Relaxed structures from a DFT study of these cases:
- MoCl5 adsorbed on a full inhibitor layer of butanethiol (bound by BuSH + OH* → C4H9S* + H2O; 5.8 per nm²) on hydroxylated hexagonal La2O3(0001), with 10.0 OH per nm²
- the reaction [C4H9S]* + MoCl5 → Cl* + [C4H9S]MoCl4 at a full inhibitor layer of butanethiol (bound by BuSH + OH* → C4H9S* + H2O; 5.8 per nm²) on hydroxylated hexagonal La2O3(0001), with 10.0 OH per nm²
- the reaction MoCl5 → MoCl4* + Cl* at a full inhibitor layer of butanethiol (bound by BuSH + OH* → C4H9S* + H2O; 5.8 per nm²) on hydroxylated hexagonal La2O3(0001), with 10.0 OH per nm²
- the reaction O-H* + MoCl5 → O-MoCl4* + HCl at a full inhibitor layer of butanethiol (bound by BuSH + OH* → C4H9S* + H2O; 5.8 per nm²) on hydroxylated hexagonal La2O3(0001), with 10.0 OH per nm²
- MoCl5 adsorbed on a full inhibitor layer of butanethiol (bound by BuSH + OH* → C4H9S* + H2O; 5.8 per nm²), less one molecule per cell, on hydroxylated hexagonal La2O3(0001), with 10.0 OH per nm²
- the reaction [C4H9S]* + MoCl5 → Cl* + [C4H9S]MoCl4 at a full inhibitor layer of butanethiol (bound by BuSH + OH* → C4H9S* + H2O; 5.8 per nm²), less one molecule per cell, on hydroxylated hexagonal La2O3(0001), with 10.0 OH per nm²
- the reaction O-H* + MoCl5 → O-MoCl4* + HCl at a full inhibitor layer of butanethiol (bound by BuSH + OH* → C4H9S* + H2O; 5.8 per nm²), less one molecule per cell, on hydroxylated hexagonal La2O3(0001), with 10.0 OH per nm²
- the reaction MoCl5 → MoCl4* + Cl* at a full inhibitor layer of butanethiol (bound by BuSH + OH* → C4H9S* + H2O; 5.8 per nm²), less one molecule per cell, on hydroxylated hexagonal La2O3(0001), with 10.0 OH per nm²

They can include metastable forms and reference structures, such as a clean host or a free molecule. Learned potentials proposed many of the starting structures, and made any amorphous part.

A slab (C28Cl5H68La36MoO53S7, net moment 1 μB), relaxed in r2SCAN+rVV10 with the first 45 atoms held:
198
Lattice="11.7859 0 0 -5.893 10.2069 0 0 0 35" pbc="T T F"
O 1.963 1.134 6
O 5.891 1.134 6
O 9.82 1.134 6
O -0.001 4.536 6
O 3.927 4.536 6
O 7.856 4.536 6
O -1.966 7.938 6
O 1.963 7.938 6
O 5.891 7.938 6
La -0.001 2.267 6.603
La 3.928 2.267 6.603
La 7.856 2.267 6.603
La -1.965 5.67 6.603
La 1.963 5.67 6.603
La 5.892 5.67 6.603
La -3.93 9.072 6.603
La -0.001 9.072 6.603
La 3.928 9.072 6.603
O 3.926 0 8.106
O 7.855 0 8.106
O 11.784 0 8.106
O 1.962 3.402 8.106
O 5.891 3.402 8.106
O 9.82 3.402 8.106
O -0.002 6.805 8.106
O 3.926 6.805 8.106
O 7.855 6.805 8.106
La 1.96 1.131 9.585
La 5.888 1.131 9.585
La 9.817 1.131 9.585
La -0.005 4.533 9.585
La 3.924 4.533 9.585
La 7.853 4.533 9.585
La -1.969 7.936 9.585
La 1.96 7.936 9.585
La 5.888 7.936 9.585
O -0.004 2.265 10.241
O 3.924 2.265 10.241
O 7.853 2.265 10.241
O -1.968 5.668 10.241
O 1.96 5.668 10.241
O 5.889 5.668 10.241
O -3.933 9.07 10.241
O -0.004 9.07 10.241
O 3.924 9.07 10.241
O 5.916 1.084 11.973
O 9.895 1.123 12.02
O 3.983 4.57 12.013
O 5.914 7.982 12.018
O 1.86 1.112 12.149
O 7.837 4.53 12.059
O -1.964 7.942 12.119
O 1.84 7.883 12.152
O -0.023 4.565 12.273
La 7.903 2.207 12.667
La 3.939 2.263 12.682
La 5.911 5.74 12.71
La 3.878 9.038 12.694
La -0.038 9.138 12.684
La -0.045 2.289 12.773
La 2.073 5.613 12.766
La -2.095 5.669 12.779
La -3.925 9.029 12.771
O 6.012 2.877 14.115
O 7.751 6.92 14.066
O 3.927 6.957 14.162
O 3.958 0.455 14.293
O 9.386 3.163 14.341
O 7.988 0.1 14.356
O 2.584 3.395 14.371
O 5.125 9.676 14.577
H 5.838 3.676 14.67
O -0.087 8.61 15.081
O 0.155 2.229 15.236
O -1.714 5.758 15.231
O 1.535 5.895 15.17
O 5.86 5.215 15.26
La 5.861 7.722 15.619
La 5.906 0.841 15.664
La 2.065 8.054 15.685
La 9.896 1.18 15.782
La 2.271 1.441 15.837
La 8.051 4.524 15.791
O -3.925 9.208 15.761
La 3.695 4.848 15.895
La 0.01 4.448 16.032
La -1.95 7.835 16.105
O 4.473 2.633 16.485
O 7.568 2.323 16.575
H -4.32 9.371 16.649
O 3.923 7.035 17.03
H 4.348 2.6 17.444
H 7.763 2.111 17.498
Cl -5.855 10.199 17.752
S 7.561 6.554 17.865
S 0.265 6.79 17.893
S 2.334 10.02 17.9
S -1.874 10.14 17.899
S -1.8 3.515 17.973
H 3.892 7.093 17.99
S 2.117 3.485 18.065
H 5.937 1.204 18.675
H 4.049 8.73 18.945
C 4.956 0.949 19.092
H 0.311 2.481 19.24
H 4.391 1.873 19.251
H 6.783 8.279 19.336
C 3.044 9.024 19.258
H 8.506 2.242 19.374
C 8.91 3.258 19.437
H 8.083 3.971 19.366
H -1.48 6.163 19.383
C -0.704 6.932 19.437
C -4.252 7.495 19.448
H -1.194 7.909 19.409
H 2.422 8.133 19.384
C 1.222 2.973 19.578
H -3.287 7.991 19.56
H 2.342 1.174 19.886
H 0.942 3.886 20.108
H -0.046 9.603 20.254
C 5.162 0.236 20.413
H 9.725 0.456 20.375
C 2.035 2.053 20.464
H 6.248 6.151 20.532
C 3.168 9.808 20.552
H 7.962 5.812 20.718
C 7.231 6.624 20.652
C 0.092 6.796 20.723
H 0.917 7.516 20.736
H -1.684 10.02 20.749
H 8.088 0.009 20.837
H 2.938 2.568 20.804
H -1.278 2.746 20.781
C 9.658 3.433 20.751
H -1.704 4.442 20.797
H 0.553 5.805 20.782
H 6.622 1.652 21.082
H 0.387 0.986 21.321
H 4.651 8.465 21.32
C 5.723 1.167 21.476
C 1.224 1.6 21.673
H 5.01 1.974 21.677
C 3.735 8.949 21.678
H 6.635 8.332 21.827
H 7.851 3.776 21.889
H -1.677 6.377 21.877
C -0.802 7.036 21.937
C 7.264 7.442 21.942
H -1.194 8.058 21.89
H 3.043 8.133 21.916
H 8.458 2.134 21.967
C 8.77 3.182 21.967
H -3.506 7.814 22.102
H 0.789 2.476 22.169
H -3.378 10.15 22.204
Cl 3.007 4.898 22.519
H 0.828 9.796 22.583
H 10.575 0.404 22.703
C 2.06 0.818 22.675
C 6.046 0.429 22.766
C 4.039 9.758 22.933
H 5.782 6.282 23.012
H 2.865 1.441 23.075
H 5.137 0.024 23.219
C 6.805 6.64 23.15
C 9.483 3.491 23.276
H -1.992 4.537 23.325
H 7.442 5.765 23.306
C -0.087 6.817 23.261
H 0.803 7.447 23.338
H -1.406 2.877 23.386
H 0.24 5.78 23.355
H 3.124 10.15 23.384
H 1.459 0.466 23.517
H 6.524 1.086 23.497
H 4.546 9.15 23.685
H 8.839 3.296 24.137
H -0.737 7.046 24.109
H 6.83 7.239 24.063
S 4.963 3.47 24.46
Cl 1.209 3.455 24.881
Mo 3.112 4.671 24.857
Cl 3.425 6.905 25.051
H 4.808 0.735 25.46
H 6.676 2.399 25.636
C 5.655 2.652 25.938
C 4.877 1.404 26.323
H 3.856 1.687 26.591
H 5.698 3.373 26.752
H -1.163 8.918 27.026
H 6.566 0.414 27.222
Cl 3.295 4.467 27.166
C 5.535 0.67 27.488
C -1.122 9.615 27.866
H -2.148 9.852 28.152
H 5.594 1.343 28.35
H -0.65 9.1 28.703

A slab (C24ClH59La36O53S6), relaxed in r2SCAN+rVV10 with the first 45 atoms held:
179
Lattice="11.7859 0 0 -5.893 10.2069 0 0 0 35" pbc="T T F"
O 1.963 1.134 6
O 5.891 1.134 6
O 9.82 1.134 6
O -0.001 4.536 6
O 3.927 4.536 6
O 7.856 4.536 6
O -1.966 7.938 6
O 1.963 7.938 6
O 5.891 7.938 6
La -0.001 2.267 6.603
La 3.928 2.267 6.603
La 7.856 2.267 6.603
La -1.965 5.67 6.603
La 1.963 5.67 6.603
La 5.892 5.67 6.603
La -3.93 9.072 6.603
La -0.001 9.072 6.603
La 3.928 9.072 6.603
O 3.926 0 8.106
O 7.855 0 8.106
O 11.784 0 8.106
O 1.962 3.402 8.106
O 5.891 3.402 8.106
O 9.82 3.402 8.106
O -0.002 6.805 8.106
O 3.926 6.805 8.106
O 7.855 6.805 8.106
La 1.96 1.131 9.585
La 5.888 1.131 9.585
La 9.817 1.131 9.585
La -0.005 4.533 9.585
La 3.924 4.533 9.585
La 7.853 4.533 9.585
La -1.969 7.936 9.585
La 1.96 7.936 9.585
La 5.888 7.936 9.585
O -0.004 2.265 10.241
O 3.924 2.265 10.241
O 7.853 2.265 10.241
O -1.968 5.668 10.241
O 1.96 5.668 10.241
O 5.889 5.668 10.241
O -3.933 9.07 10.241
O -0.004 9.07 10.241
O 3.924 9.07 10.241
O 5.913 1.077 11.98
O 9.893 1.129 12.017
O 3.983 4.571 12.017
O 5.916 7.978 12.006
O 1.861 1.118 12.136
O 7.838 4.533 12.068
O -1.963 7.94 12.112
O 1.842 7.884 12.145
O -0.025 4.563 12.273
La 7.902 2.205 12.666
La 3.931 2.261 12.687
La 5.908 5.745 12.708
La 3.888 9.042 12.697
La -0.036 9.129 12.682
La -0.043 2.284 12.782
La 2.07 5.615 12.764
La -2.089 5.672 12.778
La -3.928 9.038 12.76
O 6.004 2.86 14.118
O 7.751 6.954 14.08
O 3.937 6.976 14.16
O 3.927 0.447 14.305
O 9.378 3.149 14.344
O 8.015 0.083 14.368
O 2.578 3.397 14.367
O 5.217 9.712 14.526
H 5.844 3.668 14.663
O -0.09 8.617 15.084
O 5.873 5.214 15.242
O -1.709 5.748 15.228
O 1.539 5.906 15.164
O 0.153 2.247 15.252
La 5.886 7.737 15.612
La 5.893 0.839 15.667
La 2.059 8.057 15.705
La 9.901 1.182 15.776
La 8.058 4.519 15.786
La 2.253 1.425 15.858
La 3.707 4.85 15.874
O -3.907 9.19 15.876
La 0.027 4.458 16.055
La -1.937 7.822 16.124
O 4.465 2.628 16.484
O 7.563 2.316 16.568
H -4.278 9.345 16.772
O 3.942 7.039 17.016
H 4.325 2.591 17.441
H 7.761 2.113 17.492
Cl 0.014 0.023 17.778
S 7.531 6.511 17.88
S 0.254 6.808 17.878
S -1.872 10.141 17.934
S 2.331 10.051 17.914
S -1.808 3.509 17.973
H 3.936 7.088 17.977
S 2.157 3.464 18.074
H 5.937 1.166 18.769
H 4.083 8.769 18.89
C 4.937 0.937 19.153
C 3.066 9 19.213
H 4.388 1.877 19.281
H 0.372 2.43 19.257
H 2.48 8.078 19.275
H 8.444 2.278 19.362
C 8.911 3.267 19.445
H 8.129 4.031 19.414
C -4.249 7.538 19.405
H -3.388 8.208 19.357
H 6.647 8.17 19.365
H -1.3 6.051 19.506
C -0.608 6.897 19.489
H -1.197 7.818 19.504
C 1.198 3.063 19.578
H 0.776 3.993 19.962
H 2.442 1.435 20.185
H -0.139 9.59 20.371
C 5.084 0.24 20.493
H 9.65 0.39 20.455
C 2.037 2.352 20.624
C 3.156 9.687 20.563
H -1.305 2.587 20.737
C 9.697 3.347 20.745
H 0.937 5.95 20.651
H -3.372 6.043 20.682
H 6.659 6.099 20.742
C 7.557 6.725 20.685
C 0.319 6.854 20.693
H 1.013 7.699 20.656
H -1.574 4.312 20.8
H -1.779 10.048 20.811
H 2.888 2.98 20.912
H 2.161 10.002 20.898
H 6.558 1.636 21.168
H 4.743 8.39 21.193
C 5.637 1.185 21.551
H 0.393 1.338 21.553
C 3.797 8.768 21.599
H 4.935 2.012 21.701
H 3.161 7.888 21.749
H -3.213 8.213 21.848
C 1.216 1.994 21.859
C -4.145 7.64 21.904
H 6.832 8.378 21.865
H 8.378 2.16 21.954
C 8.823 3.159 21.98
H 7.989 3.87 21.955
H -1.238 6.139 21.998
C -0.452 6.902 22.009
H -0.967 7.865 22.086
H 0.753 2.9 22.267
H 2.494 0.389 22.551
H 0.71 9.862 22.747
H 10.624 0.102 22.802
C 5.909 0.49 22.877
C 2.042 1.306 22.936
C 4.052 9.461 22.93
H 0.942 5.725 23.181
C 0.444 6.698 23.222
C 7.582 6.88 23.221
H 4.987 0.085 23.303
H 2.852 1.952 23.286
C 9.606 3.319 23.277
H -1.693 4.297 23.331
H -3.387 6.156 23.293
H 6.644 6.326 23.31
H 1.223 7.463 23.27
H -1.398 2.561 23.356
H 3.124 9.848 23.36
H 6.343 1.174 23.61
H 4.501 8.782 23.658
H 1.432 1.037 23.801
H -4.13 7.553 24.076
H 8.958 3.221 24.151
H -0.124 6.744 24.154

A slab (C24Cl5H60La36MoO54S6, net moment 1 μB), relaxed in r2SCAN+rVV10 with the first 45 atoms held:
186
Lattice="11.7859 0 0 -5.893 10.2069 0 0 0 35" pbc="T T F"
O 1.963 1.134 6
O 5.891 1.134 6
O 9.82 1.134 6
O -0.001 4.536 6
O 3.927 4.536 6
O 7.856 4.536 6
O -1.966 7.938 6
O 1.963 7.938 6
O 5.891 7.938 6
La -0.001 2.267 6.603
La 3.928 2.267 6.603
La 7.856 2.267 6.603
La -1.965 5.67 6.603
La 1.963 5.67 6.603
La 5.892 5.67 6.603
La -3.93 9.072 6.603
La -0.001 9.072 6.603
La 3.928 9.072 6.603
O 3.926 0 8.106
O 7.855 0 8.106
O 11.784 0 8.106
O 1.962 3.402 8.106
O 5.891 3.402 8.106
O 9.82 3.402 8.106
O -0.002 6.805 8.106
O 3.926 6.805 8.106
O 7.855 6.805 8.106
La 1.96 1.131 9.585
La 5.888 1.131 9.585
La 9.817 1.131 9.585
La -0.005 4.533 9.585
La 3.924 4.533 9.585
La 7.853 4.533 9.585
La -1.969 7.936 9.585
La 1.96 7.936 9.585
La 5.888 7.936 9.585
O -0.004 2.265 10.241
O 3.924 2.265 10.241
O 7.853 2.265 10.241
O -1.968 5.668 10.241
O 1.96 5.668 10.241
O 5.889 5.668 10.241
O -3.933 9.07 10.241
O -0.004 9.07 10.241
O 3.924 9.07 10.241
O 5.898 1.058 12.023
O 1.9 1.178 12.024
O 9.865 1.165 12.028
O 5.882 7.904 11.956
O 3.968 4.589 12.078
O 7.803 4.563 12.079
O -1.914 7.911 12.118
O 1.914 7.893 12.121
O 0.002 4.558 12.332
La 3.901 2.244 12.666
La 7.879 2.232 12.684
La -2.054 5.656 12.744
La 5.899 5.753 12.708
La -3.994 9.107 12.714
La 0.005 9.082 12.664
La 3.978 9.098 12.738
La -0.014 2.186 12.839
La 2.042 5.644 12.773
O 5.895 9.938 14.033
O 5.87 2.85 14.108
O 2.485 3.3 14.331
O 9.32 3.274 14.34
O -4.007 7.167 14.256
O 3.689 0.234 14.357
O 8.126 0.179 14.428
O 3.976 7.202 14.35
H 5.894 3.666 14.663
O -1.679 5.907 15.122
O 0.041 8.674 15.054
O 5.907 5.228 15.224
O 1.675 5.897 15.228
O -0.002 2.277 15.428
La 5.844 0.84 15.675
La 5.924 7.794 15.678
La 2.111 1.394 15.817
La 3.73 4.733 15.839
La 8.107 4.713 15.794
La -2.094 8.107 15.841
La 9.683 1.33 15.865
La 2.094 8.073 15.924
La -0.033 4.559 15.982
O 7.451 2.508 16.481
O 4.293 2.492 16.565
O 4.232 9.287 16.645
O -4.306 9.409 16.627
O -1.671 10.037 17.296
H 7.488 2.369 17.44
H 4.26 2.312 17.512
H -4.019 9.338 17.544
H 4.193 9.212 17.608
S -0.031 6.994 17.766
S -3.817 6.615 17.87
S -1.759 3.389 18.01
S 1.88 3.687 18.011
S 4.23 6.726 17.977
S 7.527 0.178 18.082
H -1.104 9.913 18.067
H 4.536 4.325 18.33
H 0.71 1.615 18.445
H 2.483 1.392 18.6
C 1.638 2.067 18.823
H 5.931 5.286 18.817
C 4.84 5.242 18.856
H 6.638 8.147 19.153
H 2.323 8.336 19.166
C -4.176 7.672 19.326
H 8.206 2.629 19.392
H -3.406 8.45 19.381
C 8.936 3.441 19.478
H 8.406 4.397 19.451
H -1.484 6.244 19.471
C -0.564 6.835 19.495
C 1.898 9.281 19.514
H -0.832 7.837 19.853
H 0.92 9.06 19.944
H 0.6 5.157 20.117
H 3.752 10.2 20.116
C 1.544 2.235 20.331
H 3.239 5.087 20.272
C 4.333 5.134 20.283
H 1.439 6.679 20.276
H 4.649 3.007 20.416
C 0.464 6.202 20.412
H 6.904 6.023 20.501
H 0.704 2.897 20.554
C 7.566 6.884 20.625
C 2.798 9.898 20.57
H 0.456 0.421 20.737
H 2.445 2.742 20.682
H 2.202 0.244 20.801
H 10.204 2.318 20.805
C 9.718 3.301 20.774
H -1.266 4.046 20.791
H 4.605 6.041 20.834
H -3.226 6.484 20.848
H 8.23 0.604 20.964
C 4.901 3.908 20.992
H 5.997 3.956 20.998
C 1.378 0.915 21.069
H 3.571 8.033 21.297
H 6.16 8.253 21.501
C 3.056 8.911 21.705
C 7.078 7.731 21.794
H 8.344 4.46 21.949
C 0.042 6.308 21.872
Cl 5.051 0.014 21.979
H 8.018 2.742 21.979
C 8.828 3.479 21.998
H -0.978 5.923 21.996
H -3.964 8.5 22.017
H 2.096 8.548 22.09
H -0.015 7.364 22.152
H 3.297 3.698 22.438
C 4.385 3.77 22.418
H 4.803 9.939 22.476
C 1.355 1.118 22.578
H 1.032 4.508 22.563
H 2.006 5.97 22.72
C 0.99 5.574 22.806
C 3.863 9.519 22.842
H 2.284 1.583 22.915
H 0.531 1.773 22.873
H 4.8 2.889 22.907
H 6.011 6.179 22.855
H 4.658 4.638 23.023
C 6.815 6.895 23.036
H 1.244 0.175 23.117
H 9.197 0.116 23.326
C 9.604 3.357 23.302
H -1.351 4.066 23.333
H 7.703 6.332 23.331
H 10.016 2.353 23.419
H 4.104 8.776 23.604
H 0.68 5.669 23.848
H 6.528 7.52 23.883
Cl 6.861 1.495 24.211
H 8.965 3.551 24.165
Cl -2.088 8.189 24.177
Mo -0.578 9.958 24.219
Cl 1.009 8.579 24.989
Cl 3.967 0.918 25.562

A slab (C24Cl5H60La36MoO54S6, net moment 1 μB), relaxed in r2SCAN+rVV10 with the first 45 atoms held:
186
Lattice="11.7859 0 0 -5.893 10.2069 0 0 0 35" pbc="T T F"
O 1.963 1.134 6
O 5.891 1.134 6
O 9.82 1.134 6
O -0.001 4.536 6
O 3.927 4.536 6
O 7.856 4.536 6
O -1.966 7.938 6
O 1.963 7.938 6
O 5.891 7.938 6
La -0.001 2.267 6.603
La 3.928 2.267 6.603
La 7.856 2.267 6.603
La -1.965 5.67 6.603
La 1.963 5.67 6.603
La 5.892 5.67 6.603
La -3.93 9.072 6.603
La -0.001 9.072 6.603
La 3.928 9.072 6.603
O 3.926 0 8.106
O 7.855 0 8.106
O 11.784 0 8.106
O 1.962 3.402 8.106
O 5.891 3.402 8.106
O 9.82 3.402 8.106
O -0.002 6.805 8.106
O 3.926 6.805 8.106
O 7.855 6.805 8.106
La 1.96 1.131 9.585
La 5.888 1.131 9.585
La 9.817 1.131 9.585
La -0.005 4.533 9.585
La 3.924 4.533 9.585
La 7.853 4.533 9.585
La -1.969 7.936 9.585
La 1.96 7.936 9.585
La 5.888 7.936 9.585
O -0.004 2.265 10.241
O 3.924 2.265 10.241
O 7.853 2.265 10.241
O -1.968 5.668 10.241
O 1.96 5.668 10.241
O 5.889 5.668 10.241
O -3.933 9.07 10.241
O -0.004 9.07 10.241
O 3.924 9.07 10.241
O 5.909 1.056 12.015
O 1.904 1.185 12.02
O 9.868 1.169 12.021
O 5.883 7.909 11.955
O 3.982 4.582 12.068
O 7.816 4.566 12.084
O -1.936 7.902 12.129
O 1.893 7.88 12.139
O -0.007 4.564 12.344
La 3.919 2.233 12.678
La 7.884 2.229 12.673
La 5.901 5.755 12.707
La -4.004 9.12 12.722
La -0.02 9.084 12.669
La 3.965 9.096 12.717
La -0.002 2.195 12.826
La 2.056 5.634 12.773
La -2.061 5.655 12.783
O 5.798 9.953 14.044
O 5.931 2.821 14.144
O 3.702 0.246 14.306
O 3.973 7.149 14.321
O -4.026 7.216 14.263
O 8.146 0.127 14.416
O 9.299 3.234 14.358
O 2.593 3.285 14.379
H 5.893 3.668 14.655
O -0.006 8.655 15.06
O 5.919 5.207 15.212
O -1.75 5.853 15.223
O 1.65 5.867 15.207
O 0.078 2.333 15.36
La 5.885 0.842 15.694
La 5.894 7.762 15.676
La 9.832 1.294 15.759
La 2.098 8.058 15.819
La 2.215 1.393 15.885
La 8.082 4.599 15.883
La 3.748 4.732 15.872
La -2.154 8.102 15.853
La -0.018 4.567 16.049
O -4.367 9.383 16.55
O 7.611 2.282 16.612
O 4.505 2.6 16.631
O 4.161 9.308 16.664
O -1.78 10.161 17.109
H -4.196 9.249 17.49
H 7.582 2.188 17.573
H 4.385 2.474 17.583
H 4.187 8.996 17.583
S -0.034 7.229 17.827
S 7.885 6.586 17.918
S -1.766 3.465 17.993
S 1.923 3.582 17.981
S 4.107 6.766 17.974
H -1.645 10.162 18.073
S 1.159 9.736 18.213
H -0.023 1.457 18.431
H 1.577 0.68 18.56
C 0.827 1.272 19.1
H 7.917 3.887 19.122
H 3.934 4.706 19.23
H 5.579 5.373 19.263
H 6.279 7.721 19.276
H -3.939 8.559 19.305
H 3.326 9.796 19.276
C 8.827 3.335 19.381
C 4.517 5.62 19.357
C 7.358 7.586 19.372
H 8.565 2.278 19.493
C 1.467 2.599 19.459
H 2.472 8.289 19.546
C 2.351 9.375 19.548
C -0.368 7.073 19.6
H -1.444 6.914 19.673
H 0.014 5.008 19.932
H 5.798 9.735 19.93
H 2.377 2.443 20.039
H 0.789 3.22 20.043
H 1.45 5.996 19.993
H -0.165 8.049 20.042
Cl -2.118 9.987 20.22
C 0.4 0.432 20.303
Cl 5.557 2.386 20.313
C 0.397 5.967 20.288
H -2.231 4.949 20.577
C 9.414 3.872 20.675
C 4.216 6.262 20.702
H 3.156 6.527 20.744
H -2.99 6.796 20.75
C 7.716 6.952 20.707
H 1.306 0.1 20.806
H -1.379 3.446 20.811
H 7.253 5.963 20.772
H 4.762 7.206 20.784
H 10.29 1.313 20.93
C 1.933 9.876 20.92
H 7.903 0.759 20.954
H 0.879 9.633 21.086
C -0.5 1.1 21.324
H -0.068 2.031 21.691
H 3.823 9.168 21.658
H 8.235 2.503 21.845
H 7.617 4.119 21.848
H 3.975 4.434 21.808
C 0.258 6.078 21.802
C 8.549 3.549 21.888
H 5.595 5.058 21.85
C 4.546 5.364 21.889
C -4.454 7.794 21.923
H 6.263 8.029 21.905
H -3.921 8.746 21.876
C 2.791 9.243 22.016
Mo 4.659 1.142 22.055
H -0.801 6.188 22.064
H 0.733 7.007 22.136
H 11.167 0.452 22.193
H 1.892 4.725 22.238
H 2.461 8.213 22.169
H 0.304 3.975 22.304
C 0.855 4.889 22.533
Cl 2.638 1.851 22.725
Cl -0.852 9.37 23.12
H 9.028 0.809 23.22
C 9.256 3.791 23.213
C 4.252 6.03 23.227
C -4.09 7.097 23.227
H -1.671 3.124 23.326
H -2.164 4.816 23.296
H 7.224 6.115 23.311
H 3.193 6.281 23.322
H -3.009 6.959 23.293
H 4.821 6.955 23.344
C 2.762 9.996 23.338
H 0.83 5.02 23.616
Cl 5.795 2.388 23.658
H 1.751 10.064 23.739
H 8.579 3.607 24.048
H 4.513 5.366 24.052
H -4.396 7.691 24.089
H 3.386 9.495 24.081

A slab (C24Cl5H60La36MoO54S6, net moment 1 μB), relaxed in r2SCAN+rVV10 with the first 45 atoms held:
186
Lattice="11.7859 0 0 -5.893 10.2069 0 0 0 35" pbc="T T F"
O 1.963 1.134 6
O 5.891 1.134 6
O 9.82 1.134 6
O -0.001 4.536 6
O 3.927 4.536 6
O 7.856 4.536 6
O -1.966 7.938 6
O 1.963 7.938 6
O 5.891 7.938 6
La -0.001 2.267 6.603
La 3.928 2.267 6.603
La 7.856 2.267 6.603
La -1.965 5.67 6.603
La 1.963 5.67 6.603
La 5.892 5.67 6.603
La -3.93 9.072 6.603
La -0.001 9.072 6.603
La 3.928 9.072 6.603
O 3.926 0 8.106
O 7.855 0 8.106
O 11.784 0 8.106
O 1.962 3.402 8.106
O 5.891 3.402 8.106
O 9.82 3.402 8.106
O -0.002 6.805 8.106
O 3.926 6.805 8.106
O 7.855 6.805 8.106
La 1.96 1.131 9.585
La 5.888 1.131 9.585
La 9.817 1.131 9.585
La -0.005 4.533 9.585
La 3.924 4.533 9.585
La 7.853 4.533 9.585
La -1.969 7.936 9.585
La 1.96 7.936 9.585
La 5.888 7.936 9.585
O -0.004 2.265 10.241
O 3.924 2.265 10.241
O 7.853 2.265 10.241
O -1.968 5.668 10.241
O 1.96 5.668 10.241
O 5.889 5.668 10.241
O -3.933 9.07 10.241
O -0.004 9.07 10.241
O 3.924 9.07 10.241
O 5.897 1.059 12.023
O 1.897 1.178 12.028
O 9.868 1.164 12.029
O 5.884 7.903 11.956
O 3.968 4.587 12.075
O 7.805 4.564 12.081
O -1.915 7.912 12.116
O 1.914 7.893 12.12
O 0.002 4.557 12.33
La 3.899 2.244 12.668
La 7.881 2.233 12.686
La -2.052 5.657 12.744
La 5.896 5.75 12.707
La -3.994 9.106 12.715
La 0.005 9.084 12.662
La 3.979 9.095 12.737
La -0.017 2.192 12.843
La 2.045 5.646 12.774
O 5.889 9.916 14.045
O 5.87 2.857 14.104
O 2.488 3.305 14.335
O 9.333 3.272 14.333
O -3.996 7.173 14.264
O 3.977 7.188 14.341
O 3.688 0.237 14.361
O 8.126 0.179 14.425
H 5.897 3.671 14.662
O -1.673 5.905 15.125
O 0.039 8.677 15.052
O 5.913 5.231 15.224
O 1.674 5.9 15.227
O 0.007 2.268 15.428
La 5.845 0.844 15.673
La 5.926 7.8 15.674
La 2.119 1.39 15.83
La 3.734 4.739 15.837
La 8.112 4.717 15.793
La -2.09 8.106 15.845
La 9.688 1.327 15.864
La 2.092 8.076 15.92
La -0.028 4.555 15.981
O 7.455 2.514 16.471
O 4.298 2.501 16.57
O 4.229 9.285 16.644
O -4.308 9.409 16.636
O -1.672 10.043 17.293
H 7.495 2.373 17.431
H 4.271 2.326 17.518
H 4.191 9.203 17.606
H -4.028 9.328 17.555
S -0.011 6.986 17.765
S -3.811 6.617 17.876
S -1.753 3.39 18.004
S 1.881 3.687 18.026
S 4.223 6.727 17.976
S 7.529 0.192 18.073
H -1.107 9.932 18.068
H 4.531 4.332 18.36
H 0.717 1.614 18.472
H 2.493 1.389 18.597
C 1.653 2.064 18.837
H 5.93 5.298 18.829
C 4.839 5.254 18.873
H 6.589 8.09 19.168
H 2.336 8.354 19.156
C -4.206 7.656 19.335
H 8.232 2.623 19.406
H -3.469 8.466 19.388
C 8.958 3.44 19.484
H 8.424 4.392 19.459
H -1.466 6.251 19.475
C -0.549 6.847 19.493
C 1.91 9.298 19.504
H -0.822 7.853 19.838
H 0.935 9.073 19.941
H 9.662 0.003 20.096
H 0.621 5.181 20.142
C 1.585 2.225 20.347
H 3.242 5.121 20.294
C 4.335 5.172 20.303
H 1.454 6.709 20.279
C 0.481 6.23 20.422
H 4.681 3.05 20.484
H 6.971 5.967 20.505
H 0.749 2.886 20.589
C 7.581 6.864 20.632
C 2.813 9.92 20.554
H 2.493 2.733 20.682
H 2.271 0.244 20.823
H 0.522 0.395 20.755
H 10.25 2.33 20.799
C 9.756 3.309 20.771
H -1.234 4.061 20.777
H 4.605 6.092 20.834
H 8.251 0.634 20.936
H -3.189 6.521 20.854
C 4.907 3.968 21.045
C 1.436 0.904 21.087
H 6.001 4.031 21.072
H 3.568 8.058 21.309
H 6.077 8.111 21.529
C 3.063 8.948 21.703
C 7.044 7.673 21.805
C 0.057 6.357 21.879
Cl 5.209 0.196 21.966
H 8.082 2.734 22.004
C 8.879 3.485 22.005
H 8.379 4.457 21.952
H -0.961 5.969 22.007
H -4.065 8.506 22.009
H -0.005 7.418 22.143
H 2.1 8.601 22.095
H 3.283 3.693 22.458
C 4.362 3.854 22.462
H 4.825 9.965 22.456
C 1.407 1.112 22.595
H 1.055 4.573 22.596
H 2.022 6.042 22.733
C 1.008 5.642 22.824
C 3.878 9.566 22.829
H 2.333 1.582 22.933
H 0.58 1.765 22.883
H 6.18 6.009 22.885
H 4.832 3.034 23.005
H 4.543 4.77 23.029
H 1.299 0.171 23.138
C 6.887 6.823 23.056
H 9.223 0.18 23.297
C 9.673 3.391 23.3
H -1.292 4.112 23.31
H 7.839 6.376 23.35
H 10.102 2.395 23.425
H 4.108 8.834 23.606
H 0.697 5.75 23.865
H 6.528 7.415 23.899
Cl -2.078 8.365 24.048
H 9.044 3.589 24.169
Mo -0.545 10.108 24.214
Cl 6.926 1.611 24.312
Cl 0.992 8.672 24.986
Cl 3.984 1.03 25.57
